Formula  Case  Functional  Remark  Binding energy (positive if bound) relative to a free S atom (charge +1 before and after) [eV]  Binding energy (positive if bound) relative to a free S atom (charge 0 before and after) [eV]  Binding energy (positive if bound) relative to a free S atom (Fermi level at the CBM of amorphous HfO2) [eV]
V_O–S complex near the a-HfO2/a-SiO2 interface  0.3 Å into the amorphous HfO2 from interface 1  HISS  one site in one model; not checked against measurements  3.30  4.85  5.50